According to HSE06 on r2SCAN geometries, a Zn atom (bonded to 5 O; 3.73 Å from the defect) at an O vacancy (charge 0; the missing O was bonded to 1 In and 2 Ga; nearest metals Ga at 1.7 Å, In at 2.0 Å, Ga at 2.1 Å, Ga at 3.0 Å and Zn at 3.3 Å) in amorphous InGaZnO₄ generated with a cooling rate of 270 K/ps (remark: such values missed their lab check; a learned potential made the glass) has a ⁶⁷Zn NQCC (C_Q) of 26.8 MHz.